Computed values

Calculations on Br<sub>2</sub>Cl<sub>4</sub>CsRbSn [I-4m2] with PBE (remark: doubtful: the differences between the cells may be largely numerical noise or rounding) yield a m<sub>e</sub>* of 0.55 m₀.

Calculations on an isolated sheet of SnO<sub>2</sub> (tin dioxide) with rSCAN yield a m<sub>e</sub>* of 0.35 m₀.